Mg6SbP2As in C2/m / PET-OMat-S (machine-learned potential) (remark: doubtful: the cell and its end members may not have kept one structure) / energy of mixing from Mg6P3As and Mg6Sb3As in the R-3m structure: -0.130 meV/atom